Calculated properties

the reaction Ir(CH2CHCHCH2)(Cp)* + H* → Ir(CH2CHCHCH2)* + CpH* on Ir(211) by rev-vdW-DF2 (remark: the barrier may be far too high, as the path may not begin at the reactant's lowest pose; DFT didn't follow the whole path) -> dTS(Ir-C), breaking bond 2.13 Å, C-H bond length in the transition state (forming bond) 3.59 Å, imaginary frequency of the transition state (magnitude, rigid slab) 91 1/cm, transition-state net Bader charge of the adsorbate -0.11 e, ZPE correction to the forward barrier -0.03 eV
elementary step Ir(CH₂CHCH₂)(CH₂CHCH)* → Ir(CH₂CHCH₂)* + CH₂CHCH* on IrAl(110) with mixed Al/Ir termination by rev-vdW-DF2 -> dTS(Ir-C), breaking bond 2.93 Å, imaginary frequency of the transition state (magnitude, rigid slab) 64 1/cm, transition-state net Bader charge of the adsorbate -1.44 e, ZPE correction to the forward barrier -0.06 eV